Simulation summary

[PBEsol+SOC] NaPuCO5 (P63/mmc, #194), +3.6% biaxial strain in the (11-20) plane: largest local magnetic moment (spin contribution) = 2.973 Bohr magnetons, maximum on-site orbital magnetic moment (absolute value) = 2.186 Bohr magnetons